Calculated properties

Task: estimate the r²SCAN result for niobium nitride [P-62m, No. 189].
Answer: density of states within about 0.4 eV of the Fermi level 0.155 states/eV per atom

Task: estimate the HSE result for TaCo2 [Fd-3m] (remark: doubtful: it includes the strain energy of another functional's geometry).
Answer: formation energy 0.14 eV/atom

Q: What does GGA-PBEsol give for CaMgGeSiN<sub>4</sub> [P1, No. 1] (2/2 superlattice)?
A: The electron effective mass is 0.30 m_e.

Q: What does PBEsol+DMFT give for Fe<sub>2</sub>InS<sub>2</sub> [I4/mmm, No. 139]?
A: The largest lasting moment of a d shell in the paramagnet is 0.184 μB, the largest instantaneous moment of a d shell is 1.787 μB and the mass enhancement of the quasiparticles is 1.321.

Q: What does r2SCAN+D3(BJ) give for BaAlSnH [P3m1]?
A: The hole mass (harmonic mean over directions) is 0.229 m_e.

Q: What does SevenNet-l3i5 (machine-learned potential) give for 3R-copper gallium oxide?
A: The formation energy is -1.33 eV/atom.

Task: estimate the optB88-vdW result for YPt2Pb [P63/mmc].
Answer: density of states within about 0.4 eV of the Fermi level 0.496 states/eV per atom

Q: What does BEEF-vdW give for NaCuMnSe<sub>2</sub> [P3m1, No. 156]?
A: The volume is 21.8 Å³/atom.

Task: estimate the r²SCAN result for Nb<sub>2</sub>NiPt [P2/m, No. 10] (2/2 superlattice).
Answer: formation energy -0.39 eV/atom

Task: estimate the r²SCAN result for MoWPt<sub>4</sub>Pd<sub>4</sub> [P2<sub>1</sub>/m, No. 11] (2/2 superlattice).
Answer: formation energy -0.21 eV/atom

Q: What does r²SCAN give for zirconium digermanide [Cmcm, No. 63]?
A: The formation energy is -0.63 eV/atom.

Task: estimate the r²SCAN result for Pd4GeSi [P4/mmm].
Answer: formation energy -0.54 eV/atom

Q: What does r²SCAN give for Nb<sub>2</sub>Ni<sub>3</sub> [P4/nmm, No. 129]?
A: The density is 8.880 g/cm³, the mean distance to the nearest neighbour is 2.582 Å, the lattice constant a is 3.157 Å, the lattice constant c is 13.58 Å and the mean distance from Nb to its 10 nearest neighbours is 2.678 Å.

Task: estimate the r²SCAN result for ZrPtSi<sub>2</sub> [Cmcm, No. 63].
Answer: computed band gap 0.00 eV

Q: What does vdW-DF3-opt1 give for TaTi [P-3m1, No. 164] (4/4 superlattice)?
A: The volume is 17.5 Å³/atom.

Q: What does PET-OMat-S (machine-learned potential) give for CuAgCd<sub>10</sub> [P4/mmm, No. 123] (1/1 superlattice)?
A: The volume is 21.0 Å³/atom.